{"compound": "near-interface C interstitial in the nitrided SiO2/4H-SiC(11-20) stack", "system": "0.9 Å into the 4H-SiC from interface 2, bonded to 1 O at charge +2, bonded to 1 N + 3 Si at charge -2", "method": "r2SCAN", "remark": "one site in one model; shallow levels aren't counted", "thermodynamically stable charge state with EF at the 4H-SiC valence band maximum [e]": 1, "q at EF = E_CBM (4H-SiC) [e]": -1}